Simulation summary

According to DFT-r2SCAN, Rh1 Ru2 (Cm) has an interband ε2 (0.5 eV) of 153, an interband ε2 (0.75 eV) of 94, an interband ε2 (1 eV) of 64, an interband ε2 (1.25 eV) of 54, an interband ε2 (1.5 eV) of 52 and an interband ε2 (2 eV) of 51.